Computed values

B20 RhSi (space group P213)
functional: PBE
theoretical E_gap: 0.0 eV

Co3Pt2Cu3 (space group P-4m2)
functional: MACE-MPA-0 (machine-learned potential)
Hill shear modulus: 71.09 GPa
Young's modulus (Voigt–Reuss–Hill average): 187.6 GPa
single-crystal elastic constant C11: 222.3 GPa
single-crystal elastic constant C12: 144.6 GPa
single-crystal elastic constant C13: 146.5 GPa
single-crystal elastic constant C33: 241.2 GPa

caesium hexafluorosilicate (Cs2SiF6) (space group Fm-3m), (110)-oriented surface, slab thickness = 12.5 Å
functional: HSE06@PBE
CBM depth below vacuum: 1.1 eV

SnZnS2 (space group R3m), freestanding sheet, 1-layer slab
functional: MACE-MPA-0 (machine-learned potential)
remark: doubtful: it includes the strain energy of another functional's geometry
E_f: -0.4 eV atom⁻¹